Calculated properties

* MgAgPdZn (F-43m): DFT (r2SCAN) enthalpy of formation -0.39 eV/atom
* Sr3VO4 (P2/c): hybrid DFT (HSE06) (remark: without LO-TO splitting) highest-frequency Γ mode without LO–TO splitting 486 cm^-1